Computed values

Nb2SrO6 (C2/m) by r2SCAN meta-GGA → shear modulus of elasticity 47.3 GPa, elastic modulus (E) 122 GPa, Poisson's ratio (μ) 0.29, ρ 4.63 g/cm^3, K 93.1 GPa, universal elastic anisotropy index 1.1; vs observed: Nb2SrO6 (monoclinic, P21/c): density 5.11 g/cm³ (298 K)
Ti2TaRh3 (P4/mmm) by r2SCAN meta-GGA → Ti 3d electron count per atom (filled states) 2.7, E_F-referenced center of mass of the occupied Ti 3d partial DOS -2.73 eV, Ta 5d electron count per atom (filled states) 3.9, E_F-referenced center of mass of the occupied Ta 5d partial DOS -2.67 eV, Rh 4d electron count per atom (filled states) 8.3, E_F-referenced center of mass of the occupied Rh 4d partial DOS -3.47 eV
thortveitite (Sc2Si2O7) (C2/m) by HSE06 hybrid DFT → theoretical smallest direct gap 6.58 eV, theoretical energy gap including spin-orbit interaction 6.39 eV
Ga3Ti5 (I4/mcm) by r2SCAN meta-GGA → shear modulus of elasticity 74.5 GPa, elastic modulus (E) 186 GPa, Poisson's ratio (μ) 0.25, ρ 5.75 g/cm^3, K 123 GPa, universal elastic anisotropy index 0.20
PuLaCaN3 (P21/m) by r2SCAN meta-GGA → Pu 5f electron count per atom (filled states) 5.0, centroid of the occupied Pu 5f PDOS (E_VBM = 0) -1.18 eV, N 2p electron count per atom (filled states) 4.1, centroid of the occupied N 2p PDOS (E_VBM = 0) -2.16 eV
AlGa6Y2 (P-3m1) by r2SCAN meta-GGA → unscreened plasma energy of the conduction electrons 4.79 eV, lowest principal unscreened plasma frequency 4.00 eV, lowest-energy plasmon 14.28 eV, localized surface plasmon resonance quality factor −ε_1/ε_2 at 633 nm 0.15, fraction of incident sunlight absorbed by an opaque specimen 33 %, luminous transmittance of a 10 nm thick film 14 %
Ti4NiIr3 (I4/mmm), 193Ir Mössbauer spectrum by r2SCAN meta-GGA → mean isomer shift δ with respect to metallic iridium 1.65 mm/s
ScCuLa2S5 (Cmc21) by r2SCAN meta-GGA → La 5d electron count per atom (filled states) 1.7, La 4f electron count per atom (filled states) 0.2, centroid of the occupied La 4f PDOS (E_VBM = 0) -2.46 eV, Cu 3d electron count per atom (filled states) 9.7, centroid of the occupied Cu 3d PDOS (E_VBM = 0) -2.03 eV, Sc 3d electron count per atom (filled states) 1.7
LaOsSi (P4/nmm) by r2SCAN meta-GGA → electronic density of states N(E_F) with SO coupling 0.78 per eV per atom, atomisation energy per atom including spin-orbit effects 6.12 eV atom⁻¹
CrAgGeS3 (Cmcm) by r2SCAN meta-GGA → conduction-band density-of-states effective mass 3.5 m_e, effective density of states in the conduction band at 300 K 1.6e+20 cm⁻³, energy of the next same-spin conduction band above the lowest conduction band 0.01 eV, hole mass 1.6 m_e, hole DOS effective mass 2.8 m_e, effective density of states in the valence band at 300 K 1.2e+20 cm⁻³
CuHoCaSe3 (Cmcm) by r2SCAN meta-GGA (remark: 4f levels left out) → formation energy relative to the convex hull 0.0 meV/atom, ρ 6.08 g/cm^3
NaKP3 (Fmmm) by r2SCAN shifted to the HSE06 gap → theoretical energy difference ΔE (absorption onset minus band gap) 0.59 eV, direct absorption edge (α = 10 μm⁻¹) 1.73 eV, coefficient of direct absorption for 589 nm light 26 per μm, theoretical maximum power conversion efficiency of a 0.5 μm thick solar cell from direct absorption 16.9 %
Ba2Au2In3 (C2/m) by r2SCAN meta-GGA → cell volume per atom 28.9 Å3/atom
Li4SBr2 (P4122) by r2SCAN shifted to the HSE06 gap → RI (long-wavelength limit) 1.74, electronic contribution to the dielectric constant 3.03, 589 nm refractive index 1.78, static electronic birefringence 0.001, 589 nm birefringence 0.000, constringence 31
Y2Co3CuGe4 (P-4m2) by r2SCAN meta-GGA → V_zz at the Y nucleus 2.99 ×10²¹ V/m², yttrium electric field gradient (EFG) asymmetry parameter 0.40, V_zz at the Cu nucleus 0.69 ×10²¹ V/m², copper electric field gradient (EFG) asymmetry parameter 0.00, absolute value of the nuclear quadrupole coupling constant of copper 3.65 MHz, position of the highest-frequency peak in the copper NQR spectrum 1.83 MHz
SrZrRh (P4/nmm) by r2SCAN meta-GGA → elastic constant C11 105 GPa, elastic constant C12 53.9 GPa, elastic constant C13 37.0 GPa, elastic constant C33 37.6 GPa, elastic constant C44 13.0 GPa, elastic constant C66 33.3 GPa
GaZr (Cmcm) by r2SCAN meta-GGA → unscreened plasma energy of the conduction electrons 4.06 eV, lowest principal unscreened plasma frequency 2.89 eV, lowest-energy plasmon 15.73 eV, fraction of incident sunlight absorbed by an opaque specimen 50 %, luminous transmittance of a 10 nm thick film 35 %, hyperbolic window width 0.00 eV
URu2Rh (P4/mmm) by r2SCAN meta-GGA → U 6d electron count per atom (filled states) 3.2, E_F-referenced center of mass of the occupied U 6d partial DOS -3.27 eV, U 5f electron count per atom (filled states) 2.8, E_F-referenced center of mass of the occupied U 5f partial DOS -1.71 eV, Ru 4d electron count per atom (filled states) 7.1, E_F-referenced center of mass of the occupied Ru 4d partial DOS -2.59 eV
PdZr4As (P4/mcc) by r2SCAN meta-GGA → CIE L* 80, a* (CIELAB colour) -1, b* 7, C* value in CIELAB color space 7
ZnNi2CoN (P4/mmm) by r2SCAN meta-GGA → Drude plasma energy ħΩ_p 3.13 eV, √⟨v_F²⟩ 3.33 ×10⁵ m/s, ρ_0λ product 18.5 ×10⁻¹⁶ Ω m², smallest intraband plasma frequency 2.98 eV, ω_p,max 3.40 eV, product of resistivity and electron mean free path along the most favourable axis 13.8 ×10⁻¹⁶ Ω m²
Hg2TcF6 (P-1) by r2SCAN meta-GGA → Hg 5d electron count per atom (filled states) 9.9, centroid of the occupied Hg 5d PDOS (E_VBM = 0) -5.41 eV, Tc 4d electron count per atom (filled states) 4.5, centroid of the occupied Tc 4d PDOS (E_VBM = 0) -3.51 eV, F 2p electron count per atom (filled states) 5.6, centroid of the occupied F 2p PDOS (E_VBM = 0) -4.44 eV
Co3Li5O8 (P1) by HSE06 hybrid DFT → largest absolute integrated magnetization in any Co atomic sphere 0.95 μB
Zr2O (P42/mnm) by r2SCAN meta-GGA → Zr 4d electron count per atom (filled states) 2.9, E_F-referenced center of mass of the occupied Zr 4d partial DOS -2.18 eV, O 2p electron count per atom (filled states) 4.8, E_F-referenced center of mass of the occupied O 2p partial DOS -7.28 eV
AgMgCa2 (P4/mmm) by r2SCAN meta-GGA → V_zz at the Ca nucleus 0.13 ×10²¹ V/m², calcium electric field gradient (EFG) asymmetry parameter 0.00, absolute value of the nuclear quadrupole coupling constant of calcium 0.127 MHz, position of the highest-frequency peak in the calcium NQR spectrum 0.027 MHz, V_zz at the Mg nucleus 0.07 ×10²¹ V/m², magnesium electric field gradient (EFG) asymmetry parameter 0.00